crystal; symmetry; system; functional; remark; CBM effective mass [mₑ]
B2NP; P3m1, no. 156; -; r2SCAN meta-GGA; -; 0.41
ordered Mg0.5Cd0.5GeP2; I-4, no. 82; (001)-plane biaxial strain: +2.4%; RPBE; -; 0.11
Pb3SnTi2O9; Cmmm, no. 65; -; LAK; doubtful; 3.68
KAu3S2; C2/m, no. 12; -; DFT (PBE); -; 0.37